The (100) surface of Au8Al in C2/m (4.4 Å film) was studied in MACE-MPA-0 (machine-learned potential), where its surface energy σ equals 0.88 J m⁻².

Within MS-PBEl, the (100) surface of Ba2CuO3 in Immm (9.4 Å film) (remark: doubtful: it includes the strain energy of another functional's geometry) is found to have a surface energy σ of 1.09 J m⁻².

The (100) surface of ScZrTaO6 in P42nm (7.2 Å film) was studied in WC (remark: doubtful: it includes the strain energy of another functional's geometry), where its surface energy σ equals 1.29 J m⁻².

The (110) surface plane of Ni2GaSi in #123 (slab thickness = 5.9 Å) was studied in DFT (r2SCAN), where its surface energy σ equals 1.10 J m⁻².

The (100) surface plane of BaCuBiAs in #129 (slab thickness = 10.9 Å) was studied in DFT-LDA (remark: doubtful: it includes the strain energy of another functional's geometry), where its surface energy σ equals 0.73 J m⁻².

Within r²SCAN+SOC, the (110) surface plane of Nb8Au in #139 (slab thickness = 20.5 Å) (remark: doubtful: it includes the strain energy of another functional's geometry) is found to have a surface energy σ of 2.65 J m⁻².

The (100) surface plane of Cs2PdHgCl6 in #139 (slab thickness = 14.8 Å) was studied in DFT (r2SCAN), where its surface energy σ equals 0.20 J m⁻².

The (100) surface of Mg2YAu2 in I4/mmm (4.0 Å film) was studied in PET-OMat-S (machine-learned potential), where its surface energy σ equals 0.85 J m⁻².

Within MACE-MPA-0 (machine-learned potential), the (101) surface plane of V2MnRu3 in #123 (slab thickness = 11.3 Å) (remark: not the ground state) is found to have a surface energy σ of 2.59 J m⁻².

The (100) surface plane of WFeIr2 in #139 (slab thickness = 7.7 Å) was studied in mBEEF (remark: doubtful: it includes the strain energy of another functional's geometry), where its surface energy σ equals 3.37 J m⁻².

Within DFT (r2SCAN), the (10-11) surface plane of Ti4C in #166 (slab thickness = 10.3 Å) is found to have a surface energy σ of 2.22 J m⁻².

The (110) surface plane of AgBSe2 in #122 (slab thickness = 8.0 Å) was studied in r²SCAN+D3(BJ)-ATM, where its surface energy σ equals 0.31 J m⁻².

The (10-10) surface of BaPd2Au in R-3m (8.0 Å film) was studied in DFT (r2SCAN), where its surface energy σ equals 1.08 J m⁻².

Within PET-OMAD-S (machine-learned potential), the (001) surface plane of InAlTe3 in #14 (slab thickness = 11.1 Å) is found to have a surface energy σ of 0.35 J m⁻².

The (010) surface of Au3Ag4 in Immm (10.2 Å film) was studied in DFT-LDA (remark: doubtful: it includes the strain energy of another functional's geometry), where its surface energy σ equals 1.58 J m⁻².

Within mBEEF, the (010) surface plane of ordered Mg0.5Zn0.5S in #26 (slab thickness = 20.3 Å) (remark: doubtful: it includes the strain energy of another functional's geometry) is found to have a surface energy σ of 0.60 J m⁻².

Within r²SCAN+SOC, the (11-20) surface plane of Nb2CN in #194 (slab thickness = 7.8 Å) (remark: doubtful: it includes the strain energy of another functional's geometry) is found to have a surface energy σ of 2.55 J m⁻².

The (110) surface of ZnGa4Al5 in P2/m (8.1 Å film) was studied in PET-OMat-S (machine-learned potential), where its surface energy σ equals 0.61 J m⁻².

The (010) surface plane of Ca2Pt2GaSn3 in #8 (slab thickness = 6.6 Å) was studied in DFT (PBEsol), where its surface energy σ equals 1.01 J m⁻².

Within hybrid DFT (HSE06), the (100) surface plane of Ba4As2O in #107 (slab thickness = 12.6 Å) (remark: doubtful: it includes the strain energy of another functional's geometry) is found to have a surface energy σ of 0.56 J m⁻².

Within DFT (PBEsol), the (100) surface plane of Co2Pt5Ni3 in #12 (slab thickness = 16.3 Å) is found to have a surface energy σ of 2.58 J m⁻².

Within PET-MAD-S 1.6 (machine-learned potential), the (110) surface plane of SrPtAs in #109 (slab thickness = 13.6 Å) is found to have a surface energy σ of 0.82 J m⁻².

Within DFT (r2SCAN), the (11-20) surface plane of Ta3VN4 in #187 (slab thickness = 4.3 Å) is found to have a surface energy σ of 3.37 J m⁻².

Within hybrid DFT (HSE06), the (101) surface plane of tetragonal silver tantalate (slab thickness = 6.4 Å) is found to have a surface energy σ of 0.56 J m⁻².